DFT results

With DFT-HSE06, we obtain for Zn4S2SeTe (space group Amm2) a calculated Eg of 1.8 eV. Calculations on NiZrF6 (space group R-3) with HISS yield a calculated Eg of 8.0 eV. Calculations on Ba3CaSe4 (space group P4/mmm) (-3% uniaxial strain along [110]) with RS-DDH yield a calculated Eg of 3.1 eV. With DFT-HSE06, we obtain for Ca2MgSe3 (space group P-3m1) a calculated Eg of 3.2 eV. Calculations on Sb4Se3 (space group R-3m) (+2% uniaxial strain along [1-100], other dimensions held) with HSE06+D3(BJ) yield a calculated Eg of 0.0 eV. Calculations on Al4PAsSb2 (space group Pmm2) with DFT-HSE06 yield a calculated Eg of 1.6 eV. With PBE0, we obtain for K2NiBr5 (space group I4mm) (remark: doubtful: the step to a band edge, which was taken from another method's bands, may not hold here) a calculated Eg of 1.5 eV. With DFT-PBEsol, we obtain for Lu2TeSeH2 (space group P-6m2) a calculated Eg of 1.3 eV.